Simulation summary

| Compound | Space group | Case | Functional | Remark | Result |
|---|---|---|---|---|---|
| (001) SrNiGe2 surface | Cmcm, orthorhombic | thickness t = 8.3 Å | N12 | - | work function 3.30 eV |
| ordered MoS1.5Se0.5 | R3m, rhombohedral | neutral Mo vacancy defect (site 2 of 4), supercell size: 36 atoms, reference: pure elements | r2SCAN+rVV10 | - | formation enthalpy 5.99 eV |
| hexagonal rubidium hexafluorogermanate | P63mc, hexagonal | Ba replacing Rb (site 1 of 2), 1 of 8 replaced | DD-r2SCANH | - | theoretical largest energy gap near the Fermi level 5.451 eV; theoretical electronic gap between occupied and empty levels 4.886 eV; cell spin magnetic moment 1 μB; highest spin moment of any atom 0.299 μB |
| VRh7 | Fm-3m | neutral Rh vacancy (next to 10 Rh and 2 V), 32-atom cell, Rh-rich | DFT-HSE06 | doubtful: it includes the strain energy of another functional's geometry | formation enthalpy 2.38 eV |
| Zr6N2O | Pnnm, orthorhombic | - | DFT-PBEsol | - | Debye temperature from elastic wave velocities 476.1 K |
| ordered Ga3.5Al0.5N3P | Cm, monoclinic | S replacing P (next to 1 Al and 3 Ga), 1 of 4 replaced | r2SCAN+SOC | doubtful: it includes the strain energy of another functional's geometry | substitutional energy 0.01 eV |
| (11-20) Pd2TeSe6 surface | P-31m, trigonal | thickness t = 13.4 Å | DFT-HSE06 | doubtful: it includes the strain energy of another functional's geometry | surface energy per unit area -0.12 J m⁻² |
| (110) TaPt3Ni surface | C2/c, monoclinic | thickness t = 8.5 Å | DFT-HSE06 | - | theoretical bandgap energy 0.00 eV |
| Zr3MoN6 | Cmc21, orthorhombic | - | PET-OMat-S (machine-learned potential) | - | K0 171 GPa |
| B27-titanium monoboride | - | Al replacing B, 1 of 16 replaced | DFT (LDA) | doubtful: it includes the strain energy of another functional's geometry | substitutional energy 2.94 eV |
| Ga5AlP3Sb3 | Pmm2, orthorhombic | neutral Ga vacancy defect (site 4 of 5), supercell size: 24 atoms, reference: pure elements | DFT-r2SCAN | - | formation enthalpy 4.09 eV |
| cupric molybdate | Cmcm, orthorhombic | - | PET-OMat-S (machine-learned potential) | - | Hill-averaged shear modulus GH 26.59 GPa; modulus of elasticity (Hill average) 68.39 GPa; VRH Poisson's ratio 0.286; speed of sound (longitudinal, polycrystalline) 4.406 km s⁻¹; aggregate shear-wave velocity VS 2.411 km s⁻¹; Debye temperature from elastic wave velocities 335.9 K |
| A15 Mo3Al | Pm-3n, cubic | - | WC | - | DOS near EF (about ±0.4 eV) 0.456 states/eV per atom |
| Ba2NiSi3 | P-62m | Sb substituting for Si (site 1 of 2), 1 in 18 | DFT-HSE06 | - | substitutional energy -0.26 eV |
| (010) Hf5C4N surface | Immm, orthorhombic | thickness t = 6.9 Å | optPBE-vdW | - | DOS near EF (about ±0.2 eV) 0.171 states/eV per atom |
| NpO2F2 | R-3m | sheet, 2 layers | HSE12s | - | highest spin moment of any atom 1.142 μB |